| Crystal | Space group | Case | Theory | Remark | Result |
|---|---|---|---|---|---|
| wurtzite gallium mononitride | - | cadmium substituting for gallium adjacent to sulfur substituting for nitrogen (Cd_Ga–S_N), charge 0, Cs symmetry, local vibrational mode: the highest of 3, in a phonon gap | r²SCAN | - | mode kinetic energy fraction on the defect S 0.75; mode KE fraction on one Ga at 2.21 Å from defect S (higher of 2 values) 0.13; lesser of the fractional contributions to the mode kinetic energy from the 2 Ga neighbours 2.21 Å away from the S of the defect 0.08; polar angle θ of the displacement relative to c (defect S) 82 degrees |
| B in the Σ5 (001) twist grain boundary of FCC Cu | - | best interstitial site found, one segregated atom per 0.64 nm² of boundary plane | r²SCAN | this method missed its lab check | solute trapping energy relative to an interstitial site in bulk Cu, negative if trapped -1.58 eV |
| the reaction Ni(EtCp)2(g) + 14 NH3(g) → Ni(s) + 14 HCN(g) + 23 H2(g) | - | - | optB88-vdW//rev-vdW-DF2 | this method missed its lab check, putting depositions too far uphill | ZPE-uncorrected reaction energy (electronic energies only) 28.30 eV; Gibbs free energy change at 200 °C for gaseous reactants and products each at 1 bar 9.01 eV; Gibbs free energy change at 300 °C for gaseous reactants and products each at 1 bar 6.11 eV; Gibbs free energy change at 400 °C for gaseous reactants and products each at 1 bar 3.14 eV |
| a-In–Ga–Zn–O with cation ratio In:Ga:Zn = 10:1:1 | - | O atom (bonded to 1 In, 1 Ga and 1 Zn at 1.80 to 2.12 Å), no defects, quench #6 | HSE06 on r2SCAN geometries | such values missed their lab check; a learned potential made the glass | ¹⁷O NMR quadrupolar coupling parameter C_Q 5.55 MHz |
| bond-breaking step that turns adsorbed Ti(CH3) into adsorbed Ti(CH2) plus hydrogen adatom on Si/Ti-terminated Ti5Si3(0001) | - | - | RPBE//rev-vdW-DF2 | this method puts whole depositions too far uphill; the program warned about an electronic state | energy of reaction with all species adsorbed separately -0.61 eV |
| pristine (001) facet of m-HfO2 | - | F atom (bonded to C, and to Hf of the surface; one of 2 alike) of intact adsorbed CHF3, coverage 0.95 × 10¹⁴ cm⁻² | r2SCAN ΔSCF on r2SCAN+rVV10 geometries | its lab check passed, but had no case like this; the surface is metastable, as it has a lower form; a bond of the surface opens | F 1s core ionization energy (relative to the vacuum level of the surface with no adsorbate, calibrated using one experimental peak) 694.91 eV |
| RhCp adsorbed on Rh(100) | - | - | RPBE//rev-vdW-DF2 | the same calculation in rev-vdW-DF2 missed its lab check | energy of formation from Rh(s), CH4(g) and H2(g) 5.62 eV |
| stibnite diantimony trisulfide | Pnma, #62 | zinc substituting for antimony (Zn_Sb), Wyckoff position 4c, coordinated by 6 S at an average distance of 2.84 Å, most favourable growth conditions, Δμ_Zn = -1.95 eV and Δμ_Sb = -0.8 eV relative to the elemental phases | r2SCAN+rVV10 with HSE06 band edges | not checked against measurements | formation energy (charge +1, Fermi level at VBM) 0.49 eV; formation energy (charge -1, Fermi level at VBM) 1.65 eV; defect formation energy E^f for a mid-gap Fermi level 0.74 eV |
| cubic La2O3 | Ia-3 | interstitial Ag | HSE06 | a lower state may be missing; the carriers may be the host's own; less sure for a partly filled d or f shell; r2SCAN misplaces the host's 4f levels; the host's gap may be too narrow; this method missed its lab check | ε(+/-) − E_v 4.05 eV; E_c − ε(+/-) 0.90 eV |
| hydroxylated α-Al2O3(0001) surface with 15.3 bridging OH groups per nm² | - | band of the bend of OH bonded to three Al (the lower in wavenumber of 2 such; one mode per cell) at the reacting site after the step O-SiMe3* + Al2Me6 → O-Al2Me5* + SiMe4 (earlier: SiMe3(NMe2) binds at O-H and loses NMe2 as HNMe2), 1.4 nm² surface cell | PBEsol | not checked against measurements; the product may have lower forms; less sure, as it couples to atoms that were held | infrared intensity per cell for polarization perpendicular to the surface 8.6 km/mol |
| amorphous Ga-Zn-O with Ga:Zn = 2:1 | - | O atom (bonded to 2 Ga and 1 Zn at 1.79 to 1.96 Å), no defects, quench #4 | r²SCAN | such values missed their lab check; a learned potential made the glass | ¹⁷O NMR quadrupolar coupling parameter C_Q 5.45 MHz; quadrupole asymmetry parameter η 0.57 |
| reaction Co(tmeda)Cl2* → CoCl2* + tmeda* on Co/Si-terminated CoSi2(110) | - | tmeda: tetramethylethylenediamine | r2SCAN+rVV10//rev-vdW-DF2 | this method puts whole depositions too far uphill | energy of reaction with all species adsorbed separately -0.38 eV |
| CoH(PF3)4_ads + H_ads → Co(PF3)4_ads + H2_ads on mixed Co/Si-terminated CoSi(100) pre-covered with 10.2 H per nm² | - | supercell area of 1.56 nm² | harmonic transition-state theory on RPBE//rev-vdW-DF2 | may be too fast, as any rise to the separated fragments isn't counted | 200 °C forward rate constant per site at unit coverages, log10(k/s⁻¹) 4.5; 300 °C forward rate constant per site at unit coverages, log10(k/s⁻¹) 5.9; 400 °C forward rate constant per site at unit coverages, log10(k/s⁻¹) 6.9 |
| sphalerite zinc telluride | - | arsenic substituting for tellurium (As_Te), q = -1, defect density 1×10²⁰ cm⁻³, without phonon-carrier scattering | HSE06 (partly with r2SCAN force constants) + T-matrix and Boltzmann transport | the same calculation in r2SCAN missed its lab check on dopants that give free carriers; the defect's scattering is probably a little low | average phonon-defect scattering rate at 0.5 THz due to force-constant changes only 0.0067 ns⁻¹; average phonon-defect scattering rate at 1 THz due to force-constant changes only 0.28 ns⁻¹; average phonon-defect scattering rate at 1.5 THz due to force-constant changes only 6.1 ns⁻¹; average phonon-defect scattering rate at 2 THz due to force-constant changes only 10 ns⁻¹ |
| Si4O5N2/Si(001) | - | Si atom (bonded to 1 O at 1.62 Å, 2 N at 1.70 to 1.78 Å and 1 Cl at 2.07 Å; bonded to the added Cl; 4.1 Å into the amorphous Si4O5N2 from the interface) at a Si dangling bond (backed by two N and one O) with added Cl (charge 0; 4.2 Å into the amorphous Si4O5N2 from the interface) in a stack | HSE06 ΔSCF | atoms' shifts narrowly missed their lab check; one small model of the interface; the frozen core made Si's shifts 12% too large in test molecules | Si 2p core-level shift relative to the same atom in the defect-free structure 0.88 eV |
| amorphous In-Zn-O with In:Zn = 1:3 | - | O atom (bonded to 1 In and 3 Zn; 3.49 Å from the defect) at an O vacancy (charge 0; the missing O was bonded to 2 In and 1 Zn; nearest metals In at 2.0 Å, In at 2.1 Å, Zn at 2.6 Å, Zn at 2.8 Å and Zn at 3.4 Å) | LAK on r2SCAN geometries | such values missed their lab check; a learned potential made the glass; it may ionize in a larger cell; the sign means little, as η is near 1 | ¹⁷O NMR quadrupolar coupling parameter C_Q 2.12 MHz |
| rhombohedral yttrium oxide fluoride | - | bismuth substituting for yttrium (Bi_Y) | DD-RSH-CAM | - | d_min(Bi–O), q = +2 1.98 Å; off-centre displacement of the Bi atom at charge +2 0.15 Å; d_min(Bi–O), q = +1 2.12 Å; off-centre displacement of the Bi atom at charge +1 0.19 Å; d_min(Bi–O), q = 0 2.14 Å; off-centre displacement of the Bi atom at charge 0 0.11 Å |
| Si-doped tetragonal Hf0.75Zr0.25O2 (P42/nmc) with 6.25% of the cation sites substituted | - | no applied stress, one SQS realization with cell contents Hf23Zr7Si2O64 | r2SCAN+rVV10 | the tetragonal cell is distorted, and is tetragonal only on average | effective coordination number (ECN) of O 3.0; average bond distance of O to its bonded neighbors 2.068 Å |
| O(2×1)/W(110) (θ = 0.50 ML, threefold hollow) | - | reaction Ti(NMe2)4 → Ti(NMe2)3* + NMe2* (dissociative adsorption), 1.13 nm² supercell | r2SCAN+rVV10 | not checked against measurements | binding energy before reaction (negative if bound) -1.98 eV; ΔE_rxn from the separated reactants to the product -2.61 eV; energy of reaction from isolated reactants to product, at the best site identified -3.30 eV |
| ZB ZnS containing 41.7% cadmium (cation basis) | - | no applied stress, one SQS realization with cell contents Zn28Cd20S48 | r2SCAN+rVV10 | not checked against measurements | energy above the wurtzite phase -6.3 meV per formula unit |
| bare (0001)-oriented Ru | - | gain peak (mostly the symmetric C-H stretch of CH2 bonded to O and Ru) in the infrared difference spectrum (after less before, reacting groups only, field normal to the surface, 20 cm-1 line width) of the step OMe* → H2C=O* + H* (earlier: OMe is adsorbed alone), 1.0 nm² surface cell | r2SCAN+rVV10 | such values missed their lab check in r2SCAN+rVV10; the product may have lower forms | harmonic normal-mode frequency 2961 cm^-1 |
| RuAl (110) surface, bare before adsorption, with 12.0 × 10¹⁴ O atoms/cm² adsorbed | - | 1.00 nm² supercell | r2SCAN+rVV10 | a rebuilt layer, which a real surface needn't reach; r2SCAN+rVV10's magnetism here may be an artefact | mean Bader charge on the unmodified surface, lifted Al bonded to 4 added O 2.16 e; post-modification mean Bader charge, lifted surface Al bonded to 4 added O 2.57 e |
| C | Fd-3m | Co on C's site, net spin 0 μB at charge +1 and 1 μB at charge 0 | HSE06 | - | ε(+/0) − E_v 1.87 eV; donor ionization energy (+/0) 3.42 eV |
| Si dangling bond (backed by three Si) with added NH2 near the interface of SiO2 on Si0.75Ge0.25(001) strained to Si | - | within Si0.75Ge0.25, 0.8 Å from interface no. 2 | HISS | one site in one model; the site was built around H, so may be tight; a lower structure may be missing; its depth differs with its charge; not checked against measurements | passivation reaction energy (negative if exothermic) exchanging atoms with N2 molecules and H2 molecules at a Fermi level at mid-gap of Si0.75Ge0.25 -2.16 eV; passivation energy ΔE_pass with NH3 as precursor and 1/2 H2 as by-product (negative = exothermic), E_F at midgap of Si0.75Ge0.25 -0.94 eV |
| gaseous V(SMe)4 | - | name: tetrakis(methanethiolato)vanadium | ωB97M-V//ωB97X-D3(BJ) | - | E(cation//cation) − E(cation//neutral) -0.46 eV; ΔE for anion relaxation from the neutral equilibrium structure -0.54 eV |
| reaction [In(H2O)6]³⁺ + C3H6NO2⁻ ⇌ [In(C3H7NO2)(OH)(H2O)4]²⁺ + H2O in aqueous solution | - | ligand, in any protonation state: L-alaninate | DLPNO-CCSD(T)/CBS//B3LYP-D4 plus ωB97M-V/SMD solvation with no outer waters | the same calculation in ωB97M-V/SMD missed its lab check; the method's mean absolute error on like measurements is 9.5 log units | log10 of the complex formation constant at 25 °C 19.7 |
| polar orthorhombic (Pca21) HfO2 with Ca on 6.25% of the cation sites and Ta on 12.5% of the cation sites | - | stress-free, one quasi-random Hf26Ta4Ca2O64 cell, uniform polarization reversal through the tetragonal structure | LDA | the same calculation in r2SCAN+rVV10 missed its lab check; real films switch at far lower fields | homogeneous-switching coercive field from the path's steepest slope, forward 13.4 MV/cm; ideal coercive field from the steepest point of the switching energy profile, backward 17.2 MV/cm |
| Ge-H bond cleavage of cluster GeH2(SiH3)-H (SiGe model) by H2O(aq) helped by NH3 | - | with 3 extra water molecules treated explicitly, 1 mol L⁻¹ etchant, direct pathway involving no adduct | r2SCAN-D4/SMD//B3LYP-D4 | this method missed its lab check; the change with temperature is unreliable; ωB97M-V's barriers for Ge and SiGe are far above those from measured etch rates | log₁₀(k_TST/s⁻¹) per bond (80 °C, [etchant] = 1 M) -7.4 |
| AlN(000-1) covered with H | - | reaction CH3(g) + H* → CH4(g) (abstraction by a radical) at a surface N atom, one top atom in four left bare, the rest capped with H, 1.00 nm² cell | HSE06-D3(BJ)//r2SCAN+rVV10 | r2SCAN+rVV10 missed its lab check on barriers | barrier height ΔE‡ referenced to the adsorbed reactant state 0.53 eV; ΔE‡ relative to separated reactants 0.28 eV; E(TS) − E(adsorbed products) 0.40 eV |
| HfZrO4 | Pc | Al on Zr's site next to La on Zr's site, polar orthorhombic phase, Hf and Zr in alternate (001) planes, charge -1, spin 1/2, about C1 symmetry, nucleus: Zr with 7 O at 2.06 to 2.22 Å, 2.15 Å from the atom with the most spin | r2SCAN on HSE06 geometries | this charge is never the stable one; the isotropic part lacks core polarization; in a test radical the isotropic part was over 25% off the all-electron value | ⁹¹Zr anisotropic hyperfine coupling constant b (A∥ = a + 2b) 0.20 MHz |
| a-In–Ga–Zn–O with cation ratio In:Ga:Zn = 1:3:2 | - | interstitial H (charge 0; as H on metal; nearest metals Zn at 1.9 Å, Zn at 2.5 Å, Ga at 2.5 Å, Zn at 2.7 Å and Ga at 3.0 Å) | HSE06 | not checked against measurements; a learned potential made the glass; the structure isn't a minimum in HSE06 | energy of this form relative to the mean of the charge states either side, positive when it is never stable, counting only the hydride at -1 2.01 eV |
| Si3N4 on the polar faces of Al0.25Ga0.75N | - | Ga atom (bonded to 4 N at 1.94 to 1.96 Å; 4.3 Å from the defect's centre; 5.9 Å into the Al0.25Ga0.75N from the interface at the metal face (0001) of Al0.25Ga0.75N) at interstitial H (charge +1; 3.9 Å into the Al0.25Ga0.75N from the interface at the metal face (0001) of Al0.25Ga0.75N) in a stack | HSE06 ΔSCF | atoms' shifts narrowly missed their lab check; one small model of the interface | Ga 2p core-level shift relative to the same atom in the defect-free structure 0.27 eV |